Calculated properties

TaWCo<sub>3</sub>Ni<sub>3</sub> (Amm2) / HSE06 / density of states within about 0.2 eV of the Fermi level 0.200 states/eV per atom / shear modulus (Hill average) 128.7 GPa / Young's modulus (Hill average) 335.0 GPa / Poisson's ratio (Hill average) 0.301 / longitudinal speed of sound in a polycrystal 5.891 km/s / transverse speed of sound in a polycrystal 3.143 km/s
Ge<sub>6</sub>SSe<sub>2</sub>Te<sub>3</sub> (C2/m) / r2SCAN / lattice constant a 21.14 Å / lattice constant b 4.080 Å / lattice constant c 7.035 Å / density 5.849 g/cm³ / mean distance to the nearest neighbour 2.817 Å / β of the conventional cell 109.3 °
IrTeBr (P3m1) / rev-vdW-DF2 / formation energy -0.31 eV/atom
Ta<sub>3</sub>WAl<sub>12</sub> (Immm), +1% biaxial strain in the (001) plane / r2SCAN / density of states within about 0.4 eV of the Fermi level 0.256 states/eV per atom / energy relative to the unstrained cell 3.442 meV/atom / mean in-plane stress, positive in tension 3.531 GPa
La<sub>2</sub>CoN<sub>3</sub> (Immm) / HSE06 / lowest optical phonon at the zone centre (negative if imaginary) 116.8 cm⁻¹
In<sub>3</sub>Ga<sub>3</sub>N<sub>2</sub>As<sub>4</sub> (P3m1) / PBEsol / formation energy -0.09 eV/atom
Cd<sub>4</sub>ZnHgSe<sub>6</sub> (P1) / PBEsol / formation energy -0.51 eV/atom
RbTiBr<sub>3</sub> (P6<sub>3</sub>/mmc), -2.4% biaxial strain in the (11-20) plane / LDA / net magnetic moment 0.23 μB/atom